First-principles data

clean β-Ga₂O₃(010) slab, surface O atom (bonded to 2 Ga, and to Si of the adsorbate; 0.9 Å above the adsorbate-free surface's top heavy atom) beside reacted SiHMe3 (split into C3H9Si (on O) and H (on Ga)), at a coverage of 0.73/nm²; r2SCAN+rVV10 (remark: the surface is metastable, as it has a lower form; other products may be lower); shortest bond length O-Ga: 1.92 Å; longest bond length O-Ga: 1.97 Å; bond length O-Si (to the adsorbate): 1.70 Å
wurtzite GaN co-doped with Ca (16.7% of cation sites) and Zr (16.7% of cation sites), (0001) film, +2% epitaxial strain, one Ga₃₂Ca₈Zr₈N₄₈ SQS supercell, single-domain state; r²SCAN (remark: the same calculation in r2SCAN+rVV10 missed its lab check); piezoelectric constant d33,f of a clamped film (along its normal): 9.79 pm/V
cyclo[CCCH₂CH₂CCCH₂CH]* + O* → cyclo[CCCH₂CH₂CCCHCH]* + OH* on Ir(100); RPBE//rev-vdW-DF2 (remark: not checked against measurements); reaction energy (each species adsorbed separately): -0.17 eV
hydroxylated monoclinic HfO₂(-111) surface bearing 2.3 terminal OH and 2.3 bridging OH per nm², reaction O-H* + O-SiH2(NEt2)* → (O)2SiH2* + HNEt2 (later ligand exchange; following O-H* + SiH2(NEt2)2 → O-SiH2(NEt2)* + HNEt2; the grafted Si is bonded to one O of the surface), slab area 1.31 nm² per cell; r2SCAN+rVV10 (remark: other bonds change too); zero-point correction to the activation barrier: -0.11 eV; zero-point correction to the reaction energy (to the separated products): -0.03 eV
Ga₃AlP₄ (P-43m, No. 215), substitutional sulfur impurity at the phosphorus site, ordered phase of the alloy; HSE06 (remark: a further charge may be stable; this method missed its lab check); highest stable charge: 1 e; lowest stable charge: 0.00 e
amorphous SiBCN containing 8 atomic percent hydrogen (modeled as Si₂₈B₂₄N₅₄C₈H₁₀), reaction Si-C + CH3OH → Si-OCH3 + H-C of one molecule with one Si-C bond, single typical site: bond length 1.81 Å, Si under attack with 2 N and 2 C neighbors, departing C with 2 B and 2 Si neighbors and angles to the bond of 81°, 104° and 132°; transition-state theory on r2SCAN+rVV10 (remark: not checked against measurements; the glass is a bond-switching model; other bonds change too; this glass's gap and easiest reactions may be those of defects; rough, as the saddle's unstable mode wasn't resolved; the attacked bond doesn't fully break; no tunnelling or back reaction); log10 of the rate constant in s⁻¹ (once the molecule is beside the bond, 400 °C): -9.2; log10 of the rate per bond in s⁻¹ (in equilibrium with the gas at 1 bar, 400 °C): -11.6; log10 of the rate constant in s⁻¹ (once the molecule is beside the bond, 900 °C): -0.2; log10 of the rate per bond in s⁻¹ (in equilibrium with the gas at 1 bar, 900 °C): -4.9
gas-phase dissociative attachment (e + Co(CF₃)(CO)₄ → CO + Co(CF₃)(CO)₃⁻); r2SCAN-D4//ωB97X-D3(BJ) (remark: not checked against measurements; the double hybrid and the other functionals disagree); thermochemical threshold energy at 0 K: -0.88 eV
2H-MoTe₂:F (P63/mmc, 6.25% Te-site substitution, [F] = 1.6×10²¹ cm⁻³), bulk van der Waals crystal, ordered neutral dopants, lattice fixed at undoped-host r2SCAN+rVV10 values, 3m site, without spin-orbit coupling; r2SCAN on r2SCAN+rVV10 geometries (remark: not checked against measurements; another form is close in energy, and other methods may prefer it); calculated mean energy of the minority-spin impurity band in the gap (above the valence band edge): 0.87 eV; calculated bottom of the minority-spin impurity band in the gap (above the valence band edge): 0.40 eV; calculated top of the minority-spin impurity band in the gap (above the valence band edge): 1.41 eV; filling of the minority-spin impurity band in the gap: 8 %; share on F of the minority-spin impurity band in the gap: 1 %; share on F's neighbors of the minority-spin impurity band in the gap: 65 %
HfZrO₄ (Pc, No. 7), magnesium–lanthanum complex (Mg(Hf)–La(Hf)), polar orthorhombic phase, Hf and Zr in alternate (001) planes, charge 0, spin 1/2, about C1 symmetry, nucleus: Zr with 7 O at 2.05 to 2.27 Å, 2.09 Å from the atom with the most spin; DD-PBE0 on HSE06 geometries (remark: a lower, rearranged state exists; the isotropic part lacks core polarization); axial ⁹¹Zr hyperfine coupling b (A∥ = a + 2b): 0.46 MHz
surface-bound N atom on a slab of CoSi(100) with Co and Si in the top layer, adsorbate density 5.1 N nm⁻² (4/cell), lowest-energy position of the weakest-bound atom, remaining adsorbates on the surface; rev-vdW-DF2 (remark: metastable, as a structure with two adatoms bonded lies lower); height of N above the clean surface's top atoms: 0.60 Å; distance from N to the nearest Si: 1.72 Å; distance from N to the nearest Co: 2.06 Å; distance from N to the nearest other N of the layer: 4.42 Å; Bader charge of N: -1.78 e
substitutional Rh on the Ti site in amorphous Ti₄₇N₃₃O₂₀, arithmetic mean over sites; r²SCAN (remark: not checked against measurements; a learned potential made the glass; some hops don't start from their lowest state; sites were chosen for an easy hop of the host's atom); binding energy to a neighbouring Ti vacancy (positive if they attract): -0.26 eV; activation energy of the vacancy hop relative to Ti's own (barrier difference less binding): -0.21 eV
hydrogen replacing one silicon atom 2.8 Å beneath the C54-phase TiSi₂(131) surface terminated by silicon and titanium, axes a < b < c, H sits at the side of the vacancy, whose formation is included; rev-vdW-DF2 (remark: this method missed its lab check on pure metals; metastable, as a structure with a displaced host atom lies lower); substitution energy (H taken from gaseous ½ H2, Si returned to solid Si): 2.07 eV; segregation energy (from the like site 4.6 Å deep, negative if this site is favored): -0.08 eV